Calculated properties

- baddeleyite (zirconia), C_{O}-Y_{Zr} associate, charge 0, spin 1/2, on the O site with 3 Zr at a mean 2.09 Å, about C1 symmetry, nucleus: Zr with 7 O at 2.07 to 2.26 Å, 3.12 Å from the atom with the most spin: PBEsol on HSE06 geometries (remark: the isotropic part lacks core polarization) axial ⁹¹Zr hyperfine coupling b (A∥ = a + 2b) -1.19 MHz
- reaction Al(Me-amd)(C2H5)2* → Al(Me-amd)(C2H5)* + C2H5* on Al/Cu-terminated θ-CuAl2(101), Me-amd: N,N'-dimethylacetamidinate: optB88-vdW//rev-vdW-DF2 (remark: the same calculation in rev-vdW-DF2 missed its lab check) activation barrier from the adsorbed reactant 0.33 eV, energy of the transition state relative to the gas-phase reactant -1.25 eV
- Ruddlesden-Popper Sr4Ti3O10 supercell (2 f.u.) in which Pb replaces 2 of the Sr atoms, lowest arrangement found, stress-free, space group P-1, the ideal Ruddlesden-Popper cell's axes a ≤ b: r²SCAN+rVV10 (remark: not checked against measurements) lattice constant a 3.888 Å, lattice constant b 3.916 Å, lattice constant c 28.287 Å, volume per formula unit 215.23 Å³, mean bond angle at the anions that join octahedra 172.7 degrees, largest deviation of a cell angle from 90° 1.6 degrees
- gaseous SiH2(NHtBu), name: (tert-butylamido)dihydridosilicon: G0W0@ωB97X-D3(BJ)//ωB97X-D3(BJ) (remark: not checked against measurements) binding energy of occupied level 13 (counted from the highest, with levels of like energy grouped) 15.3 eV, binding energy of occupied level 14 (counted from the highest, with levels of like energy grouped) 15.5 eV, binding energy of occupied level 15 (counted from the highest, with levels of like energy grouped) 16.3 eV, binding energy of occupied level 16 (counted from the highest, with levels of like energy grouped) 17.3 eV, binding energy of occupied level 17 (counted from the highest, with levels of like energy grouped) 18.9 eV, binding energy of occupied level 18 (counted from the highest, with levels of like energy grouped) 22.6 eV
- anatase TiO2 (I41/amd) with Cl on 0.781% of the O sites (4.6×10²⁰ cm⁻³), periodic array of neutral dopants, at the undoped r2SCAN lattice, site symmetry m, no spin-orbit coupling: TASK on r²SCAN geometries (remark: not checked against measurements; another form is close in energy, and other methods may prefer it) shift of the valence band edge on doping (aligned at the host's cores) -0.024 eV, spectral weight kept by the valence band edge 95 %, share of the valence band edge on Cl 0.4 %, shift of the conduction band edge on doping (aligned at the host's cores) 0.033 eV, spectral weight kept by the conduction band edge 97 %, share of the conduction band edge on Cl 0.0 %
- C diffusion along the Σ5 twist grain boundary on the (001) plane of fcc Cu: r2SCAN meta-GGA (remark: this method missed its lab check) segregation energy from its most stable site in bulk Cu (negative if bound) -0.87 eV
- germanium (Ge), As_{Ge}-Bi_{Ge} associate, net spin 1 μB at charge +1 and 0 μB at charge 0: HSE06 hybrid DFT (remark: one charge is never the lowest (negative U); it has rearranged away from the named sites; one vibration describes it poorly; such values missed their lab check) effective phonon energy (charge +1, along the +1/0 configuration coordinate) 10 meV, effective phonon energy (charge 0, along the +1/0 configuration coordinate) 13 meV
- F⁻-induced Ge–N scission under aqueous conditions in the GeF3-NH2 cluster model of an oxidized germanium nitride surface, 3 further explicit waters, etchant at 1 mol/L, associative path: LC-ωPBE-D3(BJ)/SMD//B3LYP-D4 (remark: this method missed its lab check; the change with temperature is unreliable) log10 of the Eyring rate per bond in s⁻¹ (80 °C, 1 mol/L of etchant) 1.8
- alpha-quartz silica (P3_221), Zr_{Si}-Li_{i} associate, charge 0, spin 1/2, about C2 symmetry, nucleus: Zr with 4 O at 1.95 to 2.08 Å, part of the defect and with the most spin: HSE06 hybrid DFT (remark: hardly checked against measurements for such a metal; much of the isotropic part may be the PAW potential's error; the isotropic part is numerically unsure by about 3 MHz; the orbital term is left out, and may be large; the isotropic part lacks core polarization) principal ⁹¹Zr hyperfine value (smallest in size) -213 MHz, principal ⁹¹Zr hyperfine value (middle in size) -254 MHz, principal ⁹¹Zr hyperfine value (largest in size) -260 MHz
- aluminum nitride (AlN), point defect Mo_{Al}, charge +1, 2 unpaired electrons: r²SCAN + T-matrix (remark: not checked against measurements; the defect's scattering is probably a little low; a charged defect's resonance can depend on the cell's size; leaves out scattering by the defect's spin or reorientation) lowest resonant phonon-scattering frequency (sharp or broad, from the scattering phase shifts) 3.1 THz
- amorphous In-Ga-O with In:Ga = 2:1, In atom (bonded to 5 O; 3.59 Å from the defect) at an O vacancy (charge 0; the missing O was bonded to 2 In and 1 Ga; nearest metals In at 1.9 Å, In at 2.1 Å, Ga at 2.2 Å, In at 3.6 Å and In at 3.6 Å): r2SCAN meta-GGA (remark: such values missed their lab check, which had only other elements; a learned potential made the glass; it may ionize in a larger cell) quadrupole coupling C_Q of ¹¹⁵In -264 MHz, field-gradient asymmetry η 0.85
- t-hafnium oxide, point defect Rh_{Hf}: HSE06 hybrid DFT (remark: this charge state isn't settled) distance from the Rh atom to its nearest neighbour, O (charge -3) 1.99 Å, displacement of the Rh atom from the lattice site (charge -3) 1.18 Å
- a single Ta adatom on monolayer h-BN: HSE06+D3(BJ)//r²SCAN+rVV10 (remark: the same calculation in r2SCAN+rVV10 missed its lab check on metal adatoms; functionals disagree on its spin) adsorption energy from the free atom (negative if bound) -0.637 eV
- gallium vacancy near the interface of Al2O3 with the (110) surface of In0.5Ga0.5As, 5.0 Å into the In0.5Ga0.5As from interface 1, the upper (110) face of In0.5Ga0.5As against Al2O3, at a site bonded to 4 As: r2SCAN meta-GGA (remark: one site in one model; shallow levels aren't counted; the defect moves or rebonds away from this site) stable charge across the gap of In0.5Ga0.5As 1 e
- cleavage of the Si–Si bond in the Si cluster model SiF3-SiH2OH by aqueous HF2⁻, 3 further explicit waters, etchant at 1 mol/L, associative path: LC-ωPBE-D3(BJ)/SMD//B3LYP-D4 (remark: this method missed its lab check) Gibbs energy of the third intermediate relative to the separated reactants (with the bond broken and a new group on the center, 25 °C) 43.7 kJ/mol, Gibbs energy of the fourth transition state relative to the separated reactants (Si-O forms, 25 °C) 54.5 kJ/mol, Gibbs energy of the fourth intermediate relative to the separated reactants (with the bond broken and a new group on the center, 25 °C) 28.9 kJ/mol, Gibbs energy of the fifth transition state relative to the separated reactants (3 H transfers, 25 °C) 35.3 kJ/mol, Gibbs energy of the product complex relative to the separated reactants (25 °C) -158.8 kJ/mol
- Mo(110) with one threefold-site O atom per two top-layer Mo atoms (2×1 periodicity), surface Mo atom (bonded to 2 O and 10 Mo, and to Cl of the adsorbate; 1.1 Å below the adsorbate-free surface's top heavy atom) beside intact adsorbed HfCp2Cl2, coverage 0.89 per nm²: RPBE ΔSCF on r²SCAN+rVV10 geometries (remark: its lab check passed, but had no case like this) core-level Mo 3d5/2 binding energy (from the Fermi level, calibrated to one measured line) 228.27 eV, core-level Mo 3d5/2 binding-energy shift (relative to the substrate's own line) 0.38 eV
- amorphous In-Zn oxide (In:Zn = 1:5), Zn atom (bonded to 4 O; 3.69 Å from the defect) (the higher in coupling of 2 such) at an O vacancy holding one H (charge -1; as H on metal; the missing O was bonded to 2 In and 2 Zn; nearest metals Zn at 1.8 Å, Zn at 2.0 Å, In at 2.3 Å, In at 2.7 Å and Zn at 3.4 Å): r2SCAN meta-GGA (remark: such values missed their lab check; a learned potential made the glass; it may ionize in a larger cell; metals trap two of the electrons, and in HSE06 such forms are almost never as stable as charge +1) quadrupole coupling C_Q of ⁶⁷Zn 24.4 MHz, field-gradient asymmetry η 0.10
- diamond cubic Si (Fd-3m), interstitial Al, charge +2, 1 unpaired electron, no free-carrier scattering, 1e20 defects/cm³, 300 K, relaxation-time approximation: r²SCAN + T-matrix and Boltzmann transport (remark: this method missed its lab check on dopants that give free carriers; leaves out scattering by the defect's spin or reorientation) phonon frequency (below which 50% of the heat is carried) 1.9 THz, phonon mean free path (below which 50% of the heat is carried) 1200 nm
- a regular Si-Si bond with added H near the interface of SiO2 on Si0.5Ge0.5(001) strained to Si, 1.6 Å into the Si0.5Ge0.5 from interface 1: r2SCAN meta-GGA (remark: one site in one model; its depth differs with its charge; this method missed its lab check) Si-H bond length (charge state -1) 1.527 Å, harmonic Si-H stretch wavenumber (charge state -1) 1920 cm-1, anharmonic Si-H stretch wavenumber (charge state -1) 1838 cm-1, harmonic Si-D stretch wavenumber (charge state -1) 1382 cm-1, anharmonic Si-D stretch wavenumber (charge state -1) 1339 cm-1
- rutile TiO2–SnO2 with (101) superlattice ordering, 3 and 1 cation planes in turn, stress-free, space group Pc, the ideal rutile cell's axes, single domain at 0 K and fixed strain: r²SCAN+rVV10 with PBEsol's Born charges and ε∞ (remark: this method missed its lab check; the rutile cell can't hold a distortion that may lower it; functionals disagree on whether it's polar; undoped rutile TiO2 comes out much too soft) permittivity between fields of ±1 MV/cm (normal to the layers) 43.5, polarization induced by 1 MV/cm (normal to the layers, in the stiffer sense) 3.67 μC/cm², energy density stored at 1 MV/cm (normal to the layers, in the stiffer sense) 1.82 J/cm³, polarization induced by 1 MV/cm (normal to the layers, in the softer sense) 3.85 μC/cm², energy density stored at 1 MV/cm (normal to the layers, in the softer sense) 1.83 J/cm³
- a Si dangling bond (backed by three C) with added Cl near the interface of Al2O3 on 4H-SiC(0001), 0.9 Å into the 4H-SiC from interface 1, the Si face, (0001), of 4H-SiC against Al2O3: HSE06 hybrid DFT (remark: one site in one model; the site was built around H, so may be tight; a lower structure may be missing; not checked against measurements) binding energy (positive if bound) relative to a free Cl atom (charge 0 before and after) 2.67 eV, binding energy (positive if bound) relative to a free Cl atom (Fermi level at the VBM of 4H-SiC) 1.02 eV, binding energy (positive if bound) relative to a free Cl atom (Fermi level at mid-gap of 4H-SiC) 2.58 eV, binding energy (positive if bound) relative to a free Cl atom (Fermi level at the CBM of 4H-SiC) 2.06 eV
- gas-phase protolysis Cu(hfac)(vtms) + HI → Cu(vtms)I + Hhfac, Hhfac: hexafluoroacetylacetone (enol), hfac: hexafluoroacetylacetonate, vtms: vinyltrimethylsilane, SiC5H12: transition-state theory with Eckart tunneling on PW6B95-D3(BJ)//ωB97X-D3(BJ) (remark: the same calculation in ωB97M-V missed its lab check on rates) log10 of the rate constant in cm³ molecule⁻¹ s⁻¹ (100 °C, high-pressure limit) -14.9, log10 of the rate constant in cm³ molecule⁻¹ s⁻¹ (200 °C, high-pressure limit) -14.8, log10 of the rate constant in cm³ molecule⁻¹ s⁻¹ (300 °C, high-pressure limit) -14.6, log10 of the rate constant in cm³ molecule⁻¹ s⁻¹ (400 °C, high-pressure limit) -14.5
- loss of one H atom from adsorbed CH3CH2I to the Rh(111) surface, leaving CH2CH2I* and H*, at a fluorine precoverage of 9.9 atoms per nm², 1.01 nm² cell: RPBE//rev-vdW-DF2 (remark: the barrier may be too high, as the path starts above the reactants' lowest state; any barrier to entering the layer is left out) energy of the transition state relative to the gas-phase reactant 1.03 eV
- *HCOOH → *HCOO + *H on CH2CHCH2*-precovered Ru(0001), 2.9 CH2CHCH2* nm⁻², 1.02 nm² cell: harmonic transition-state theory on RPBE//rev-vdW-DF2 log10 of the backward rate constant in s⁻¹ (300 °C, per site at unit coverages) 4.6
- the aqueous cleavage of the Si-O bond of SiF3-OGa(OH)2(H2O) (a cluster model of a silicate of Ga) by OH⁻, 3 further explicit waters, etchant at 1 mol/L, associative path: PBE0-D3(BJ)/SMD//B3LYP-D4 (remark: this method missed its lab check; the vibrations don't confirm a saddle; the metal has fewer neighbors than in many solids, so may react far more easily than its film; the metal may hold too few waters; forms with a further bridge, which can be much lower, were left out) Gibbs energy barrier at 25 °C (largest rise from the reactants or any minimum reached first) 32.3 kJ/mol, log10 of the Eyring rate per bond in s⁻¹ (25 °C, 1 mol/L of etchant) 7.1
- tantalum (Ta) (Im-3m), Hf substituting for Ta at a ⟨100⟩ edge dislocation, Burgers vector ⟨100⟩, line along ⟨011⟩, glide plane (011), one defect per 9.3 Å of line: r²SCAN on PBEsol geometries (remark: this method missed its lab check) binding energy to the dislocation (positive if they attract) 1.11 eV
- F_O defect in a-In-Ga-Zn-O with a cation ratio of In:Ga:Zn = 1:4:1, at an O site originally bonded to Ga at 1.83 Å, Ga at 1.87 Å, In at 2.25 Å: HSE06 hybrid DFT (remark: a learned potential made the glass; not checked against measurements; one site in one model) Fermi level, counted upwards from the conduction band minimum, at which the ion takes two electrons and parts into a neutral O vacancy and a distant ion (charge +1) 0.15 eV
- zircon-type ZrSiO4, point defect Nb_{Zr}: HSE06 hybrid DFT (remark: this method missed its lab check) highest stable charge 1 e
- amorphous Ga-Zn-O with Ga:Zn = 5:1, Ga atom (bonded to 4 O; 2.48 Å from the defect) at interstitial H (charge -1; as a hydroxyl; nearest metals Ga at 2.4 Å, Ga at 2.5 Å, Ga at 2.5 Å, Ga at 2.6 Å and Zn at 2.6 Å): r2SCAN meta-GGA (remark: not checked against measurements; a learned potential made the glass; metals trap two of the electrons; includes a lasting rearrangement of the glass; without the cell's charged background, about 0.2 eV higher per unit of positive charge; with the core hole its sign may differ) initial-state Ga 1s binding-energy shift (relative to its element's mean in the defect-free film) -0.12 eV, initial-state Ga 1s binding-energy shift (relative to the same atom without the defect) 0.23 eV
- gallium nitride (GaN), F_{N}-In_{Ga} associate, charge +2, atom: N with 3 Ga at 1.92 to 1.96 Å and 1 In at 2.07 Å, 2.1 Å from the defect: r2SCAN meta-GGA Bader charge of N (ground state) -1.58 e, change in the Bader charge of N (from the perfect crystal) 0.03 e
- amorphous In-Zn-O with In:Zn = 1:2, Zn atom (bonded to 4 O; 3.97 Å from the defect) at an O vacancy with one H 2.6 Å away (charge -1; as H on metal; the missing O was bonded to 2 In and 1 Zn; the metals nearest to the vacant site are Zn at 1.7 Å, In at 1.7 Å, In at 1.9 Å, In at 3.2 Å and Zn at 3.7 Å): HSE06 on r²SCAN geometries (remark: such values missed their lab check; a learned potential made the glass; metals trap two of the electrons, and in HSE06 such forms are almost never as stable as charge +1) quadrupole coupling C_Q of ⁶⁷Zn 17.0 MHz
- gaseous Pt(CO)2(py), name: dicarbonyl(pyridine)platinum: ωB97X-D3(BJ) Pt-C distance (center to ligand) 1.894 Å, Pt-N distance 2.261 Å, C-Pt-C angle 127 degrees, smallest C-Pt-N angle 116 degrees, largest C-Pt-N angle 117 degrees